{"compound": "SrPtO3 (strontium platinum oxide)", "space_group": "#63", "system": "H_i^{0} defect, 30-atom host supercell", "method": "PBEsol+D3(BJ)-ATM", "remark": "doubtful: the moment doesn't fit the electron count, so bands are partly filled on this k-mesh", "computed largest energy gap near the Fermi level [eV]": 0.652, "computed occupied-unoccupied gap [eV]": 0.000}
{"compound": "orthorhombic SrCuO2", "method": "SG4", "electronic DOS in a window of about ±0.4 eV centered on the Fermi energy [states/eV per atom]": 0.178}
{"compound": "In2TeS(110) slab", "space_group": "#31", "system": "6.3 Å thick layer", "method": "PET-MAD-S 1.6 (machine-learned potential)", "surface energy σ [J m⁻²]": 0.18}
{"compound": "NiAl4", "space_group": "I4/mmm", "system": "(110) surface, 5.9 Å film", "method": "HISS", "computed energy gap [eV]": 0.00}
{"compound": "SrNi2Si2 (strontium nickel silicide)", "space_group": "#139", "system": "(101)-oriented surface, 3.7 Å thick layer", "method": "DFT-LDA", "remark": "doubtful: it includes the strain energy of another functional's geometry", "surface energy σ [J m⁻²]": 1.59}
{"compound": "Ti6CO2", "space_group": "Pnnm", "system": "(001) surface, 17.8 Å film", "method": "HISS", "E_vac − EF [eV]": 2.96}
{"compound": "BaLaNi2As2", "space_group": "P-3m1", "system": "(11-20) surface, 8.2 Å film", "method": "vdW-DF-C09", "electronic DOS in a window of about ±0.2 eV centered on the Fermi energy [states/eV per atom]": 1.012}
{"compound": "RuAl6Si2 (ruthenium aluminum silicide)", "space_group": "#189", "system": "(10-10)-oriented surface, 17.5 Å thick layer", "method": "r²SCAN", "surface energy σ [J m⁻²]": 0.81}